| compound | space group | theory | calculated Eg [eV] |
|---|---|---|---|
| YbGd2In3 | P-3m1 | HSE06 hybrid DFT | 0.00 |